{"formula": "gaseous Sc(NHMe)3⁺", "case": "doublet, cation of: tris(methylamido)scandium", "xc": "ωB97X-D3(BJ)", "Hirshfeld charge on the Sc atom [e]": 0.80, "least positive Hirshfeld charge on one methylamido ligand [e]": -0.09, "most positive Hirshfeld charge on one methylamido ligand [e]": 0.35, "Hirshfeld spin population on the Sc atom": 0.03, "lowest Hirshfeld spin population on one methylamido ligand": 0.01, "highest Hirshfeld spin population on one methylamido ligand": 0.95}